Simulation summary

Compound & Symmetry & Case & Functional & Remark & Result \\
\hline
orthorhombic Ag$_2$S$_3$ & Fdd2, no. 43 & - & r²SCAN+rVV10 & - & volume 22.4 Å³ per atom \\
Rb2Pb2Te3 & I213 & - & r²SCAN+rVV10 & - & shear modulus 11 GPa; Young's modulus 26 GPa \\
tetragonal TiHoGe & P4/nmm, no. 129 & - & DFT (LDA) & - & mean surface energy of the equilibrium shape 1.43 J/m²; share of the equilibrium shape on its main form of face 39.2 %; flatness of the equilibrium shape 1.72; elongation of the equilibrium shape 1; sphericity of the equilibrium shape 0.88; formation energy of a 5 nm particle -0.513 eV per atom \\
monoclinic HfTeSe$_4$ & P2/m, no. 10 & - & vdW-DF-cx & - & density 6.61 g/cm³; energy above competing phases 47 meV/atom \\
orthorhombic CuHf$_2$N & Cmcm, no. 63 & - & DFT-PBEsol & - & net magnetic moment 0.00 μB per atom \\
ThPdSi & I41md & - & DFT (r2SCAN) & - & shear modulus 35 GPa; Young's modulus 97 GPa \\
MgHgZn2S4 & I-42m & - & DFT (r2SCAN) & no self-trapped carrier was found & hole self-trapping energy 0.00 eV \\
tetragonal Al$_7$InAg$_{16}$B$_8$O$_{32}$ & I$\bar{4}$, no. 82 & temperature: 300, carriers: holes, doping: 19 & r²SCAN's bands with HSE06's correction to the gap (without spin-orbit coupling) & - & calculated band gap of the bands used 1.95 eV \\